Calculations on an O atom (bonded to 1 In, 1 Ga and 2 Zn; 3.17 Å from the defect) at interstitial H (charge +1; as a hydroxyl; nearest metals Zn at 2.4 Å, Zn at 2.4 Å, Ga at 2.7 Å, In at 2.9 Å and Zn at 3.4 Å) in a-InGaZnO4 (low density, 4.75 g/cc) with LAK on r2SCAN geometries (remark: such values missed their lab check; a learned potential made the glass) yield a ¹⁷O quadrupolar coupling constant C_Q of 2.24 MHz.